- Bi2AgLa [P4/nmm, #129]: HSE06 (remark: without LO-TO splitting) highest zone-center phonon 125 cm⁻¹
- ZrMoTe4 [Pmmn]: r²SCAN+rVV10 formation energy -0.54 eV per atom
- AlSeCl [P-1]: AFQMC cohesive energy 3.909 eV/atom
- ScK3Cl6 [R-3, #148], [0001] axis strained uniaxially by +0.8%: HSE12 (remark: without LO-TO splitting) highest zone-center phonon 285 cm⁻¹
- Mg2CdHg4S7 [R3m], +0.5% biaxial strain in the (0001) plane: HSE06 strain normal to the (0001) plane -0.423 %
- RhRbS2 [R-3m, #166]: MS2 (remark: doubtful: it includes the strain energy of another functional's geometry) formation energy -0.84 eV per atom
- Ga2InBP4 [R3m, #160], +1% (0001) biaxial strain: PBEsol (remark: without LO-TO splitting) highest zone-center phonon 708 cm⁻¹
- CO2 [I-4m2]: PBEsol lowest optical phonon at the zone centre (negative if imaginary) 178.3 cm⁻¹, mean electronic relative permittivity 3.082, long-wavelength refractive index (mean over directions) 1.756, birefringence (extraordinary less ordinary index) 0.000; vs measured: CO2 (solid, Pa-3): refractive index = 1.41 (at 589 nm)
- CdSr2P2 [P3m1, #156]: r²SCAN electron effective mass 0.09 electron masses
- InBAl6N8 [P3m1, #156]: r²SCAN formation energy -1.20 eV per atom
- TaRh2B4 [Immm], +1.5% uniaxial strain along [001]: HSE06 computed band gap 0.00 eV
- In3Nb2HfTi6 [Cmmm, #65], +2.4% (001) biaxial strain: r²SCAN lowest optical phonon at the zone centre (negative if imaginary) 29.05 cm⁻¹